We ran r2SCAN (VASP) on substitutional Ge on the Si site at the (3,1) single Shockley stacking fault on the (0001) plane in CSi (#186) (4H polytype, Zhdanov notation read towards the Si face, charge state 0) and found that its relaxation volume (far from the fault) is 3.0 Å³.

When the gas-phase reaction CoI3 → CoI2 + I is calculated with r2SCAN-D4//PBE0-D3(BJ) (remark: a ground state's spin is unsure; spin-orbit coupling is treated only roughly; the program warned about an electronic state), the bond dissociation enthalpy at 298 K is 98.7 kJ/mol.

When an O atom (bonded to 3 In and 1 Zn at 1.97 to 2.22 Å) in amorphous indium gallium zinc oxide with an atomic ratio of In:Ga:Zn = 1:1:2 (pristine, quenched model 4) is calculated with r2SCAN (remark: such values missed their lab check; a learned potential made the glass), the quadrupole coupling C_Q of ¹⁷O is -2.98 MHz and the field-gradient asymmetry η is 0.55.

We ran r2SCAN+rVV10 + spin-orbit coupling on Au_ad on free-standing puckered single-layer GeSe (remark: such values missed their lab check) and found that its transition level above valence band (+1/0) is 0.45 eV, its transition level below conduction band (+1/0) is 1.12 eV, its transition level relative to the vacuum level (+1/0) is -4.52 eV, its transition level above valence band (0/-1) is 0.92 eV, its transition level below conduction band (0/-1) is 0.65 eV and its transition level relative to the vacuum level (0/-1) is -4.05 eV.

We ran PBEsol ΔSCF on r2SCAN+rVV10 geometries on a surface Cu atom (bonded to 9 Cu, and to Mg of the adsorbate; level with the adsorbate-free surface's top heavy atom; one of 4 alike) beside intact adsorbed MgCp2 on bare Cu(111) (coverage 1.14 per nm²) (remark: its lab check passed, but had no case like this; partly dissociated, with a bond stretched by over 18%; at best metastable, as a reacted form is lower) and found that its core-level Cu 2p3/2 binding energy (from the Fermi level, calibrated to one measured line) is 932.57 eV and its core-level Cu 2p3/2 binding-energy shift (relative to the substrate's own line) is -0.24 eV.

We ran optB86b-vdW on r2SCAN geometries on Si migration by the vacancy mechanism in Zr (P63/mmc) (on Zr's site, paired with a vacancy of Zr) (remark: the same calculation in r2SCAN missed its lab check on differences between solutes) and found that its activation energy of diffusion with equilibrium vacancies is 3.25 eV and its activation energy of diffusion at a fixed vacancy concentration is 1.08 eV.

When the gas-phase dissociative electron attachment e⁻ + GeH(OMe) → GeH + OCH3⁻ is calculated with B2GP-PLYP-D3(BJ)//ωB97X-D3(BJ) (remark: not checked against measurements), the thermochemical threshold energy at 0 K is 2.33 eV.

When Tc on Ga's site in beta-Ga2O3 (C2/m) (on the Ga site with 6 O neighbours at a mean 2.00 Å, net spin 3 μB at charge +1 and 2 μB at charge 0) is calculated with r2SCAN (remark: such values missed their lab check), the relaxation energy (charge +1, from the geometry of charge 0) is 0.78 eV, the Huang Rhys factor (charge +1, from the geometry of charge 0) is 14, the effective phonon energy (charge +1, along the +1/0 configuration coordinate) is 48 meV and the effective phonon energy (charge 0, along the +1/0 configuration coordinate) is 46 meV.

We ran BEEF-vdW on rev-vdW-DF2 geometries on an ordered monolayer of the thiol C6H6S (R-SH → RS* + ½ H2, R = phenyl) on bare Mo(110) (remark: this kind of calculation missed its lab check) and found that its packing density with the lowest energy per molecule (out of 3.58, 4.09 and 4.77) is 4.09 molecules/nm².

When a shorted capacitor of polar (Pca21) Hf0.5Zr0.5O2 (001) on Ti-ended TiN(111) and under W(110) (8 cation planes thick, ordered alloy, rock-salt TiN and bcc W strained to fit the film, abrupt single-domain model, polarization counted from cubic fluorite) is calculated with LDA on r2SCAN+rVV10 geometries (remark: not checked against measurements; such voltages were far off in lab checks, mostly with the wrong sign), the built-in voltage (top electron barrier minus bottom, at zero displacement field) is 0.67 V.

When an In atom (with a share of the trapped electrons; neighbours O at 2.14, 2.19, 2.25 and 2.64 Å; nearest metal Zn at 2.62 Å; 3.21 Å from the defect) at interstitial H (charge -1; as a hydroxyl; nearest metals In at 2.6 Å, In at 2.8 Å, In at 2.9 Å, Ga at 3.0 Å and In at 3.1 Å) in amorphous indium gallium zinc oxide with an atomic ratio of In:Ga:Zn = 2:2:1 is calculated with LAK on r2SCAN geometries (remark: such values missed their lab check, which had only other elements; a learned potential made the glass; the structure isn't a minimum in HSE06; metals trap two of the electrons, and in HSE06 such forms are almost never as stable as charge +1; includes a lasting rearrangement of the glass), the quadrupole coupling C_Q of ¹¹⁵In is -363 MHz and the field-gradient asymmetry η is 0.53.

We ran r2SCAN-D4//rev-vdW-DF2 on the sublimation 1/2 Mg2(iPr-amd)4(s) → MgC16H34N4(g) (molecular crystal in the C2/c structure, primitive cell of 2 formula units) (remark: the same calculation in rev-vdW-DF2 missed its lab check on differences between like compounds) and found that its static sublimation energy (no vibrations) is 129.3 kJ/mol and its sublimation enthalpy at 298 K (estimated as the static energy minus 2RT) is 124.3 kJ/mol.

We ran ωB97M-V//ωB97X-D3(BJ) on dissociative electron capture by Sn(SiCl3)Cl3 in the gas phase giving SnCl3 + SiCl3⁻ (remark: not checked against measurements) and found that its thermochemical threshold energy at 0 K is -0.39 eV.

When a Ga atom (bonded to 4 O at 1.79 to 1.87 Å) in amorphous indium gallium zinc oxide with an atomic ratio of In:Ga:Zn = 10:1:1 (pristine, quenched model 2) is calculated with LAK on r2SCAN geometries (remark: such values missed their lab check; a learned potential made the glass), the quadrupole coupling C_Q of ⁷¹Ga is -14.8 MHz.

When a Si dangling bond (backed by three Si, a centre of the Pb family) near the interface of SiO2 on Si(110) (model 2) (2.2 Å into the Si from interface 2) is calculated with TASK (remark: one site in one model; the same calculation in HSE06 failed its lab check), the transition level above valence band of Si (0/-1) is 0.60 eV.

We ran detailed balance with unit sticking on optB88-vdW//rev-vdW-DF2 on Al(C2H5)2(acac) on Al/Rh-terminated RhAl(110) (acac: acetylacetonate) (remark: the same calculation in rev-vdW-DF2 missed its lab check on binding energies) and found that its log10 of the desorption rate constant in s⁻¹ (200 °C) is 3.2, its log10 of the desorption rate constant in s⁻¹ (300 °C) is 6.4 and its log10 of the desorption rate constant in s⁻¹ (400 °C) is 8.6.